crystal  symmetry  functional  computed E_g (direct) [eV]  computed band-gap energy (incl. SOC) [eV]  computed minimum direct band gap with spin-orbit coupling [eV]
HgLuRbS3  No. 63  DFT-HSE06  2.95  2.93  2.93